PBE+D3 predicts that trigonal HgZn₅S₆ (P3m1) has a calculated bandgap of 0.93 eV.

PBEsol predicts that tetragonal ordered Ba₀.₈Sr₀.₂O (I4/mmm) has a calculated bandgap of 2.12 eV.